Simulation summary

HISS gives H interstitial in amorphous In-Ga-Zn-O (In:Ga:Zn = 2:3:1) (sample #8 (174 atoms), Fermi level at the CBM, relative to ½H2) (remark: a learned potential made the glass; not checked against measurements) a lowest defect formation energy over all sites, charge state +1 of -0.68 eV, a most-stable-site formation energy (charge -1, only hydridic H counted at -1) of 0.19 eV and a lowest formation energy over all sites for a hydroxyl next to two trapped electrons at charge -1 of -0.37 eV.
DD-PBE0 predicts that hydrogen interstitial (H_i) in amorphous Ga-Zn oxide with Ga:Zn = 1:2 (sample #1 (156 atoms), Fermi level at the CBM, relative to ½H2) (remark: a learned potential made the glass; not checked against measurements) has a lowest defect formation energy over all sites, charge state +1 of 0.10 eV, a most-stable-site formation energy (charge -1, only hydridic H counted at -1) of -0.42 eV and a lowest formation energy over all sites for a hydroxyl next to two trapped electrons at charge -1 of -0.35 eV.
HISS predicts that V_O in a-In-Ga-Zn-O (In:Ga:Zn = 1:3:2) (sample #3 (168 atoms), Fermi level at the CBM, relative to ½O2) (remark: a learned potential made the glass; not checked against measurements) has a lowest defect formation energy over all sites, charge state +2 of 4.11 eV and a lowest defect formation energy over all sites, charge state 0 of 2.93 eV.
HISS gives hydrogen interstitial (H_i) in amorphous In-Ga oxide with In:Ga = 1:2 (sample #8 (180 atoms), Fermi level at the CBM, relative to ½H2) (remark: a learned potential made the glass; not checked against measurements) a lowest defect formation energy over all sites, charge state +1 of -0.77 eV and a most-stable-site formation energy (charge -1, only hydridic H counted at -1) of 0.38 eV.
DFT-HSE06 gives V_O in a-In-Ga-Zn-O (In:Ga:Zn = 2:1:1) (sample #1 (171 atoms), Fermi level at the CBM, relative to ½O2) (remark: a learned potential made the glass; not checked against measurements; corrected for the glass's own relaxation) a lowest defect formation energy over all sites, charge state +2 of 2.09 eV.
DFT-r2SCAN predicts that interstitial H in a-InGaZnO4 at a reduced density of 5.24 g/cm³ (sample #6 (168 atoms), Fermi level at the CBM, relative to ½H2) (remark: a learned potential made the glass; not checked against measurements; includes a lasting rearrangement of the glass) has a lowest formation energy over all sites for a hydroxyl next to two trapped electrons at charge -1 of 0.05 eV.
HSE06 (relaxed in HSE06) gives vacant O site in amorphous In–Ga oxide (In:Ga = 3:1) (sample #1 (180 atoms), Fermi level at the CBM, relative to ½O2) (remark: a learned potential made the glass; not checked against measurements; corrected for the glass's own relaxation) a lowest defect formation energy over all sites, charge state 0 of 2.27 eV.
HISS gives interstitial H in amorphous In-Ga-Zn oxide (In:Ga:Zn = 1:4:1) (174-atom sample no. 8, Fermi level at the conduction band minimum, against ½H2) (remark: a learned potential made the glass; not checked against measurements) a lowest defect formation energy over all sites, charge state +1 of -0.44 eV and a most-stable-site formation energy (charge -1, only hydridic H counted at -1) of 0.17 eV.
HISS gives H interstitial in amorphous In-Ga-Zn-O (In:Ga:Zn = 4:1:1) (sample #4 (174 atoms), Fermi level at the CBM, relative to ½H2) (remark: a learned potential made the glass; not checked against measurements; includes a lasting rearrangement of the glass) a lowest formation energy over all sites for a hydroxyl next to two trapped electrons at charge -1 of -0.11 eV.
HSE06 (relaxed in HSE06) predicts that oxygen vacancy point defect in non-crystalline Ga2O3 (sample #8 (180 atoms), Fermi level at the CBM, relative to ½O2) (remark: a learned potential made the glass; not checked against measurements) has a lowest defect formation energy over all sites, charge state +2 of 4.28 eV and a lowest defect formation energy over all sites, charge state 0 of 2.84 eV.
DFT-r2SCAN gives hydrogen interstitial (H_i) in amorphous In-Zn oxide with In:Zn = 1:3 (sample #6 (153 atoms), Fermi level at the CBM, relative to ½H2) (remark: a learned potential made the glass; not checked against measurements; the trap may ionise in a larger cell; includes a lasting rearrangement of the glass) a lowest formation energy over all sites for a hydroxyl next to two trapped electrons at charge -1 of 1.03 eV.
DFT-r2SCAN gives vacant O site in amorphous In–Ga oxide (In:Ga = 1:5) (sample #7 (180 atoms), Fermi level at the CBM, relative to ½O2) (remark: a learned potential made the glass; not checked against measurements) a lowest defect formation energy over all sites, charge state +2 of 2.63 eV and a lowest defect formation energy over all sites, charge state 0 of 3.07 eV.